Task: estimate the r2SCAN result for the gallium aluminum nitride Ga5Al2N7 (Imm2) (Imm2 order with 48% unlike pairs).
Answer: energy difference ΔE with respect to the Imm2 arrangement having 29% dissimilar-atom pairs -2.333 meV atom⁻¹